180-degree domain wall lying in (010) in ferroelectric Pca21 ZrO₂, with the tetragonal pattern kept and the polar layers in register, at -1% biaxial strain across the polar axis by PBEsol (remark: not checked against measurements) -> ΔP across the wall (O staying in its cation tetrahedron) 115.4 μC cm⁻²
180-degree domain wall lying in (010) in ferroelectric Pca21 HfO₂, with the tetragonal pattern reversed and the polar layers in register, which is locally Pbca, strained across the polar axis by 0% along a and -3% along b by PBEsol (remark: not checked against measurements) -> change in polarization across the wall, with oxygen crossing the cation plane 132.7 μC cm⁻²